First-principles data

DFT (r2SCAN) predicts that Ni8Mg2YSr in R3m has a nearest-neighbour spacing d(Ni–Ni) of 2.42 angstrom, a nearest-neighbour bond length d(Mg–Ni) of 2.85 angstrom, a nearest-neighbour bond length d(Y–Ni) of 2.86 angstrom and a nearest-neighbour bond length d(Sr–Ni) of 2.91 angstrom.
DFT (r2SCAN) gives Al3Pu in R-3m a nearest-neighbour spacing d(Al–Al) of 2.80 angstrom and a nearest-neighbour bond length d(Pu–Al) of 3.01 angstrom.
DFT (r2SCAN) predicts that CrAcPoO6 in P-31c has a nearest-neighbour bond length d(Cr–O) of 1.96 angstrom, a nearest-neighbour bond length d(Po–O) of 2.08 angstrom and a nearest-neighbour bond length d(Ac–O) of 2.54 angstrom.
DFT (r2SCAN) predicts that Al6PtBa in P4/mmm has a nearest-neighbour bond length d(Pt–Al) of 2.59 angstrom, a nearest-neighbour spacing d(Al–Al) of 2.66 angstrom and a nearest-neighbour bond length d(Ba–Al) of 3.39 angstrom.